Computed values

| compound | symmetry | system | functional | calculated band gap Eg [eV] |
|---|---|---|---|---|
| Zr5B4 | R-3m | - | PBEsol | 0.00 |
| C3H3IO2 | Cmce | - | rVV10 | 2.46 |
| Co6TiSi5 | #65 | P = 6 GPa | HISS | 0.00 |
| AlZnAg2Te4 | #40 | - | HSE03 | 0.00 |
| CuAu5Ag | #44 | - | HSE06 | 0.00 |
| Hg2Cu4SiGeS4Se4 | #1 | biaxial ε∥ = -2.4%, (010) plane | HSE06 | 1.13 |
| SnPb5S5Se | #156 | - | r2SCAN | 0.28 |
| SnTa4C2As | #187 | biaxial ε∥ = +0.8%, (0001) plane | HSE12s | 0.00 |